First-principles data

We ran DFT-r2SCAN on an O atom (bonded to 2 In and 1 Zn; 3.02 Å from the defect) at interstitial H (charge -1; as a hydroxyl; nearest metals Ga at 2.5 Å, In at 2.6 Å, Zn at 2.8 Å, Zn at 2.9 Å and In at 3.1 Å) in InGaZnO4 in the amorphous phase (remark: not checked against measurements; a learned potential made the glass; it may ionize in a larger cell; metals trap two of the electrons, and in HSE06 such forms are almost never as stable as charge +1; without the cell's charged background, about 0.2 eV higher per unit of positive charge; with the core hole its sign may differ) and found that its initial-state contribution to the O 1s binding energy shift from the average over O atoms in the defect-free film is -0.60 eV and its O 1s binding energy shift without final-state effects, relative to the same atom in the absence of the defect is -0.14 eV.